{"formula": "Pb2HfSnO6", "sg": "I4mm", "xc": "DFT (PBEsol)", "mean electron mass [electron masses]": 0.32}
{"formula": "AuAlSb4O12", "sg": "P2/m", "case": "under biaxial strain of +0.8% in the (010) plane", "xc": "AM05", "calculated band gap [eV]": 0.00}
{"formula": "TiH2", "sg": "P42/mnm", "xc": "DFT (PBEsol)", "density [g/cm³]": 3.576, "mean distance to the nearest neighbour [Å]": 1.791, "lattice constant a [Å]": 3.838, "lattice constant c [Å]": 3.145, "shortest distance from Ti to another atom [Å]": 1.791, "experiment": "TiH2 (phase not stated): density = 3.78 g/cm³ (powder)"}
{"formula": "La2IrIn8", "sg": "P4/mmm", "xc": "vdW-DF-cx", "density of states within about 0.4 eV of the Fermi level [states/eV per atom]": 0.399}
{"formula": "VReSe2S2", "case": "nanosheet, uniaxially strained in-plane by -1%, normal to a shortest lattice vector", "xc": "DFT (r2SCAN)", "calculated band gap [eV]": 1.17}
{"formula": "zinc silicon nitride (ZnSiN2)", "sg": "R3m", "case": "[11-20] axis strained uniaxially by -0.75%", "xc": "PET-OMAD-S (machine-learned potential)", "remark": "without LO-TO splitting", "top optical phonon [cm⁻¹]": 1002}
{"formula": "PbSiCSn", "sg": "Pmm2", "xc": "rSCAN", "remark": "doubtful: it includes the strain energy of another functional's geometry", "energy of formation [eV per atom]": 0.39}
{"formula": "InSbTe3", "sg": "Cm", "case": "external pressure of 0.5 GPa", "xc": "hybrid DFT (HSE06)", "calculated smallest direct gap [eV]": 1.023}
{"formula": "zinc metagermanate ilmenite", "case": "external pressure of 1.5 GPa", "xc": "DFT (PBEsol)", "change in volume [%]": -0.791}
{"formula": "Ta3W4Ag", "sg": "Pm", "xc": "WC", "calculated band gap [eV]": 0.00}
{"formula": "Mg4TeSe3", "sg": "P-43m", "xc": "DFT (PBE)", "energy of formation [eV per atom]": -1.15}
{"formula": "In2GaSe2S2", "sg": "P3m1", "xc": "r²SCAN+D3(BJ)", "energy of formation [eV per atom]": -0.64}
{"formula": "Cd2SSe", "case": "sheet", "xc": "HSE06@PBE", "calculated smallest direct gap [eV]": 2.672}
{"formula": "KVOTe", "sg": "Pmm2", "xc": "hybrid DFT (HSE06)", "net moment [μB per atom]": 0.58}
{"formula": "TaW2MoSe8", "sg": "P-6m2", "xc": "rSCAN", "remark": "doubtful: it includes the strain energy of another functional's geometry", "energy of formation [eV per atom]": -0.70}
{"formula": "V3Sb2Se3", "sg": "P-62m", "case": "[0001] axis strained uniaxially by +2.4%", "xc": "DFT (PBEsol)", "volume [Å³ per atom]": 19.7}
{"formula": "MgZnO2", "sg": "P3m1", "xc": "DFT (PBEsol)", "density [g/cm³]": 4.260, "mean distance to the nearest neighbour [Å]": 1.973, "lattice constant a [Å]": 3.267, "lattice constant c [Å]": 5.130, "shortest distance from Zn to another atom [Å]": 1.981}
{"formula": "Sc3GaAl2N6", "sg": "Amm2", "case": "under biaxial strain of +2.4% in the (100) plane", "xc": "DFT (r2SCAN)", "calculated smallest direct gap [eV]": 1.824}
{"formula": "Nb3Mo3AgAl", "sg": "Pmm2", "case": "[010] axis strained uniaxially by +1.2%", "xc": "DFT (r2SCAN)", "density of states within about 0.2 eV of the Fermi level [states/eV per atom]": 1.013, "energy relative to the unstrained cell [meV/atom]": 1.890, "uniaxial stress, positive in tension [GPa]": 3.288}
{"formula": "Zr5Al2C3", "sg": "R-3m", "case": "-0.8% uniaxial strain along [0001]", "xc": "DFT (PBE)", "density of states within about 0.2 eV of the Fermi level [states/eV per atom]": 0.277}
{"formula": "Zn2SeTe", "sg": "P-4m2", "xc": "Stillinger-Weber (force field)", "volume [Å³ per atom]": 25.6}
{"formula": "In2Sc3Al3N8", "sg": "Cm", "case": "at the lattice parameters of In2Ga3Al3N8", "xc": "DFT (PBE)", "mean electron mass [electron masses]": 0.33}
{"formula": "Al4N3P", "sg": "P3m1", "xc": "PBE+D3(BJ)", "remark": "doubtful: the cell may not be fully relaxed", "energy of formation [eV per atom]": -0.64}
{"formula": "CaCH2Se3Cl", "sg": "C2/m", "xc": "DFT (PBEsol)", "density [g/cm³]": 3.344, "mean distance to the nearest neighbour [Å]": 1.829, "lattice constant a [Å]": 11.20, "lattice constant b [Å]": 9.379, "lattice constant c [Å]": 7.672, "β of the conventional cell [°]": 126.4}
{"formula": "WReS2Se2", "sg": "P3m1", "xc": "DFT (PBEsol)", "density of states at the Fermi level [states/eV per atom]": 0.521}
{"formula": "CoPtGeSi", "sg": "Pmm2", "xc": "PET-OMat-S (machine-learned potential)", "volume [Å³ per atom]": 13.9}
{"formula": "Sr2TiSnO6", "sg": "Amm2", "xc": "DFT (r2SCAN)", "remark": "doubtful: it includes the strain energy of another functional's geometry", "energy of formation [eV per atom]": -2.98}
{"formula": "BaSrHfZrO6", "sg": "P4/nmm", "xc": "PBE0@PBE", "calculated smallest direct gap [eV]": 5.971}
{"formula": "Ta3NbN4", "sg": "C2/c", "xc": "DFT (r2SCAN)", "volume [Å³ per atom]": 10.7}
{"formula": "TaNb3Bi4", "sg": "Pmm2", "case": "[001] axis strained uniaxially by -2%", "xc": "DFT (PBE)", "volume [Å³ per atom]": 23.1}
{"formula": "Y5Al3N8", "sg": "C2/m", "case": "at the lattice parameters of Sc5Al3N8", "xc": "DFT (PBEsol)", "calculated band gap [eV]": 0.00}
{"formula": "Mo6NiRh", "sg": "Pm-3", "case": "under biaxial strain of +1% in the (110) plane", "xc": "DFT (PBE)", "density of states within about 0.2 eV of the Fermi level [states/eV per atom]": 1.265, "energy relative to the unstrained cell [meV/atom]": 3.252, "mean in-plane stress, positive in tension [GPa]": 3.611}